{"formula": "single Mg atom adsorbed on Rh(111)", "xc": "GGA-PBEsol", "shortest distance to an Rh atom at the transition state of the lowest-barrier hop [Å]": 2.51, "height above the topmost atom of the clean surface at the saddle point of the lowest-barrier hop [Å]": 2.07, "net Bader charge at the saddle point of the lowest-energy hopping path [e]": 1.22, "unsigned Hirshfeld spin moment of the adatom in the transition state for the easiest hop [Bohr magnetons]": 0.00}